In4CoFe3Ti8 (P1) by r2SCAN → density of electronic states g(E) within roughly 0.4 eV on either side of the Fermi level 0.777 states/eV per atom, ΔH_mix relative to Ti2CoIn (C2/m) and Ti2FeIn (C2/m) 3.770 meV per atom